{"compound": "diamond cubic Si", "space_group": "Fd-3m, cubic", "system": "Mo on a lattice site (MoSi), charge -1, spin 1/2, about D2d symmetry, nucleus: Si with 4 Si at 2.36 Å, 6.67 Å from the atom with the most spin, mean of 8 alike", "method": "DD-PBE0 on HSE06 geometries", "remark": "the isotropic part lacks core polarization", "isotropic part of the ²⁹Si hyperfine tensor [MHz]": 1.93, "A_dip(²⁹Si) (A∥ = A_iso + 2A_dip) [MHz]": 0.04}